Simulation summary

r2SCAN gives C_N in beta-Si3N4 (+1 charge state, on the 3-fold coordinated N site (N–Si = 1.73 Å)) (remark: such values missed their lab check) an initial-state N 1s binding-energy shift from the perfect crystal (one atom 1.7 Å from the defect's centre) of 3.25 eV, an initial-state N 1s binding-energy shift from the perfect crystal (mean over 3 atoms 2.7 Å from the defect's centre) of 0.36 eV, an initial-state N 1s binding-energy shift from the perfect crystal (mean over 3 atoms 2.9 Å from the defect's centre) of 0.39 eV, an initial-state N 1s binding-energy shift from the perfect crystal (mean over 2 atoms 3.2 Å from the defect's centre) of 0.60 eV, an initial-state N 1s binding-energy shift from the perfect crystal (one atom 3.4 Å from the defect's centre) of 0.67 eV and an initial-state N 1s binding-energy shift from the perfect crystal (mean over 3 atoms 4.4 Å from the defect's centre) of 0.73 eV.